Calculated properties

- amorphous SiO2 with a monoclinic HfO2(001) overlayer, Si atom (bonded to 2 O at 1.67 to 2.00 Å and 1 Si at 2.58 Å; 3.3 Å from the defect's centre; 2.6 Å into the amorphous SiO2 from the interface) at interstitial Hf (charge -2; 1.1 Å into the amorphous SiO2 from the interface) in a stack: r2SCAN ΔSCF on HSE06 geometries (remark: atoms' shifts narrowly missed their lab check; one small model of the interface; includes a wider rearrangement of the stack; atoms move off their sites; the frozen core made Si's shifts 12% too large in test molecules) core-level Si 2p binding-energy shift (relative to the mean line inside the amorphous SiO2 without the defect) -4.87 eV
- the gas-phase dissociation ZrS2 → ZrS + S: r2SCAN-D4//ωB97X-D3(BJ) (remark: not checked against measurements; a ground state's spin is unsure) bond dissociation energy at 0 K 5.20 eV
- clean amorphous InGaZnO4 surface, Si atom (in H8NSi3; bonded to 3 H and N; Si-N 1.77 Å) of reacted trisilylamine (split into H8NSi3 (on O and Zn) and H (on Ga)), coverage 0.86 per nm²: PBEsol ΔSCF on r2SCAN+rVV10 geometries (remark: not checked against measurements; one small patch, and a learned potential made the glass; other products may be lower) core-level Si 2p3/2 binding-energy shift (relative to Si bonded to 3 H and N in gaseous SiH3(NSi2H6)) 0.33 eV
- α-quartz SiO2 (space group P3221, trigonal), P atom occupying an O lattice site, charge +1, spin 1, about C1 symmetry: DD-PBE0 on HSE06 geometries (remark: such values missed their lab check; the ground state is unsure; not corrected for spin contamination) zero-field splitting D (spin-spin part only) 10368 MHz, size of the zero-field splitting E (spin-spin part only) 282 MHz
- amorphous In-Ga-Zn oxide (In:Ga:Zn = 10:1:1), O atom (bonded to 3 In and 1 Zn; 3.63 Å from the defect) at interstitial H (charge -1; as a hydroxyl; nearest metals In at 2.5 Å, In at 2.8 Å, In at 2.8 Å, Ga at 2.8 Å and Zn at 2.9 Å): HSE06 on r2SCAN geometries (remark: such values missed their lab check; a learned potential made the glass; it may ionize in a larger cell; metals trap two of the electrons, and in HSE06 such forms are almost never as stable as charge +1; includes a lasting rearrangement of the glass) quadrupole coupling C_Q of ¹⁷O 2.35 MHz
- antipolar orthorhombic (Pbca) Hf0.5Zr0.5O2 with La on 6.25% of the cation sites and compensating vacancies on 1.56% of the O sites, clamped to the polar phase's (111) plane at +1% biaxial strain, in its own lowest orientation, one quasi-random Hf15Zr15La2O63 cell: r2SCAN+rVV10 effective coordination number of La 6.6, mean bond length of La 2.403 Å, effective coordination number of Hf 6.7, mean bond length of Hf 2.140 Å, effective coordination number of Zr 6.6, mean bond length of Zr 2.152 Å
- CH3N* → CH2N* + H* on Ir(111): harmonic transition-state theory on RPBE//rev-vdW-DF2 log10 of the forward rate constant in s⁻¹ (200 °C) 1.5, log10 of the forward rate constant in s⁻¹ (300 °C) 3.5, log10 of the forward rate constant in s⁻¹ (400 °C) 4.9, log10 of the backward rate constant in s⁻¹ (300 °C, per site at unit coverages) 5.5
- the transition state of the gas-phase abstraction AlH(CH3)2 + NH2 → Al(CH3)2 + NH3, doublet path: ωB97X-D3(BJ) magnitude of the imaginary frequency 1301 cm-1, Al-N distance (additional bond between the two reactants) 1.94 Å, Al-N Mayer bond order (additional bond between the two reactants) 0.57, total Hirshfeld charge on the first reactant's atoms 0.00 e, net spin population on the first reactant's atoms 0.67